YFeGeSi [Cmcm, orthorhombic] was studied in r2SCAN, where its site magnetic moment (max.) equals 2.77 μ_B, its magnetization equals 0.00 T, its absolute spin polarisation at the Fermi level equals 0.00 % and its energy by which FM order is favored over the best competing order equals -6 meV per magnetic atom.

Within PBEsol, LiNiMo2N4 [Pbcm, orthorhombic] is found to have a magnetization M of 0.00 Bohr magnetons per atom.

Within r²SCAN+U, Al2W3O12 [Pbcn] is found to have a mean atomic volume of 15.4 Å3/atom.

Within r2SCAN, La4Ni3O10 [Cmce] (remark: the magnetic order is undecided) is found to have a magnetization M of 0.24 Bohr magnetons per atom.

Within r2SCAN, Mg3MnCoNi [F-43m, cubic] is found to have a mean atomic volume of 15.8 Å3/atom.

Within r2SCAN, CaY2HfSe6 [Cmcm, orthorhombic] is found to have a magnetization M of 0.00 Bohr magnetons per atom.

Within r²SCAN+rVV10, Pb3ZrO5 [P2/c, monoclinic] (without spin polarization) is found to have a mean atomic volume of 17.0 Å3/atom.

V3Mn3Fe4Si2C2 [F-43m, cubic] was studied in r2SCAN, where its mean atomic volume equals 10.9 Å3/atom.

Within r2SCAN, BeGa2GeN4 [Pc] is found to have a mean atomic volume of 10.2 Å3/atom.

Within r²SCAN+rVV10, BaTeO2(SO4) [P2_1/c, monoclinic] is found to have a formation energy per atom of -2.01 eV per atom.

Mn4Cu3Ga [P4/mmm] was studied in r2SCAN, where its formation energy per atom equals -0.09 eV per atom.

Within r²SCAN+U+rVV10, SnMo2O6 [Pmn2_1, orthorhombic] is found to have a mean atomic volume of 11.7 Å3/atom.

Eu2Y2Se5 [C2/c, monoclinic] was studied in r2SCAN, where its magnetization M equals 1.56 Bohr magnetons per atom.

Within PBEsol, V3BO [Cmcm, orthorhombic] is found to have a K_0 of 268 GPa.

RbSr2AsI2 [C2/m, monoclinic] was studied in r2SCAN, where its computed E_gap equals 1.15 eV.

TiCoPd2 [P4/mmm, tetragonal] was studied in PBEsol, where its magnetization M equals 0.20 Bohr magnetons per atom.